First-principles data

* monoclinic Ce(OH)2Cl (space group P21/m, No. 11): r²SCAN+U magnetisation 0.15 T
* Pd14AuAl (space group Amm2): r²SCAN magnetisation 0.17 T, spin polarisation at Fermi level -61 %
* Y6Ag2Ge (space group P-62m): r²SCAN magnetisation 0.17 T, spin polarisation at Fermi level 7 %
* Cu2InF8 (space group I422): r²SCAN magnetisation 0.086 T, spin polarisation at Fermi level 100 %
* trigonal ordered CsNpSe0.5S1.5 (space group P3m1, No. 156): r²SCAN+rVV10 magnetisation 0.37 T
* trigonal CsCuMn2I8 (space group P-3, No. 147): r²SCAN+U+rVV10 magnetisation 0.21 T, spin polarisation at Fermi level 100 %
* monoclinic Cs2KFe(CN)6 (space group P21/c, No. 14): r²SCAN magnetisation 0.034 T
* Tl2PuCl6 (space group P21/c): r²SCAN+U magnetisation 0.16 T
* rhombohedral Sc3MgFe8 (space group R3m, No. 160): r²SCAN magnetisation 1.06 T, spin polarisation at Fermi level -45 %
* orthorhombic Y2Ti3Sn4 (space group Pnma, No. 62): r²SCAN magnetisation 0.16 T, spin polarisation at Fermi level -4 %
* hexagonal CePt2B (space group P6222, No. 180): r²SCAN magnetisation 0.17 T, spin polarisation at Fermi level 27 %
* C16H20CoO10 (space group P-1): r²SCAN+rVV10 magnetisation 0.088 T
* FeSn3 (space group I41/acd): r²SCAN magnetisation 0.29 T, spin polarisation at Fermi level -7 %
* orthorhombic Gd2ReB6 (space group Pbam, No. 55): r²SCAN magnetisation 1.63 T, spin polarisation at Fermi level -1 %
* tetragonal CoPt12Ga3 (space group P4/mmm, No. 123): r²SCAN magnetisation 0.18 T, spin polarisation at Fermi level 10 %
* cubic K2LiUBr6 (space group Fm-3m, No. 225): r²SCAN+U magnetisation 0.10 T